Computed values

r2SCAN+U run on orthorhombic CrGeO5Tb (Pbam) finished: mean atomic volume = 11.1 Å3/atom
GGA-PBEsol run on tetragonal Bi4HfTi4 (I4/m) finished: mean atomic volume = 22.8 Å3/atom